First-principles data

With DFT-HSE06, we obtain for a chromium-on-gallium substitution in β-gallium oxide (charge +2, spin 1/2, on the Ga site with 4 O at a mean 1.84 Å, about Cs symmetry, nucleus: Ga with 6 O at 1.90 to 2.14 Å, 3.33 Å from the atom with the most spin) (remark: the isotropic part lacks core polarization) a principal ⁶⁹Ga hyperfine value (smallest in size) of 10.2 MHz, a principal ⁶⁹Ga hyperfine value (middle in size) of 10.5 MHz and a principal ⁶⁹Ga hyperfine value (largest in size) of 13.5 MHz.

Calculations on a substitutional chlorine impurity (Cl_O) in an amorphous oxide of In and Ga in the atomic ratio 1:1 (at the position of a host O atom formerly bound to Ga (1.85 Å), Ga (1.88 Å) and Ga (2.04 Å)) with DFT-HSE06 (remark: a learned potential made the glass; not checked against measurements; one site in one model) yield a reaction energy of filling the O vacancy (negative if favourable) (from ½Cl2, charge 0 when empty and +1 when filled, Fermi level at the conduction band minimum) of -1.81 eV and a reaction energy of filling the O vacancy (negative if favourable) (from ½Cl2, charge +2 when empty and +1 when filled, Fermi level at the conduction band minimum) of -1.57 eV.

With harmonic transition-state theory on RPBE//rev-vdW-DF2, we obtain for the reaction Rh(acac)(cod)* → Rh(acac)* + cod* on Rh(211) precovered with 11.2 H per nm² (1.78 nm² cell, acac: acetylacetonate, cod: 1,5-cyclooctadiene) (remark: a lower path may have been missed; only an estimate, as no saddle converged; may be too fast, as any rise to the separated fragments isn't counted; the reactant is unbound in this method, so this means little) a log10 of the forward rate constant in s⁻¹ (200 °C) of 4.6, a log10 of the forward rate constant in s⁻¹ (300 °C) of 6.1 and a log10 of the forward rate constant in s⁻¹ (400 °C) of 7.1.

Calculations on the elementary step N(CH3)3* + O* → CH3N(CH2)CH3* + OH* on Ru(0001) with harmonic transition-state theory on optB88-vdW//rev-vdW-DF2 (remark: the same calculation in rev-vdW-DF2 missed its lab check on barriers) yield a log10 of the forward rate constant in s⁻¹ (200 °C, per site at unit coverages) of -3.5, a log10 of the forward rate constant in s⁻¹ (300 °C, per site at unit coverages) of -0.7, a log10 of the forward rate constant in s⁻¹ (400 °C, per site at unit coverages) of 1.3 and a log10 of the backward rate constant in s⁻¹ (300 °C, per site at unit coverages) of 2.8.